[rev-vdW-DF2] monoclinic Ga8Te5Se3 (Pm), Pm order with 47% unlike pairs: mean atomic volume = 28.7 Å³/atom
[r²SCAN+rVV10] orthorhombic Fe2Te (Cmcm), on the lattice of Ni2Te: total magnetic moment per atom = 1.81 μ_B/atom
[SevenNet-l3i5 (machine-learned potential)] tetragonal V3NbFe2 (P4/mmm): mean atomic volume = 13.1 Å³/atom
[HSE] trigonal MgCdBe2Te4 (P3m1): formation energy per atom = -0.55 eV per atom
[MS-B86bl] tetragonal Ba6MgAg (I4/mmm): electronic DOS in a window of about ±0.2 eV centered on the Fermi energy = 1.234 states/eV per atom
[SCAN] trigonal Cs2PtF6 (P-3m1): calculated band gap = 3.35 eV
[HSE] tetragonal CaAgTe2 (P4/mmm), on the lattice of CaAgSe2: calculated band gap = 0.00 eV
[PET-MAD-S 1.6 (machine-learned potential)] trigonal Sc3NiZn2 (P-3m1), at 9 GPa: mean atomic volume = 15.9 Å³/atom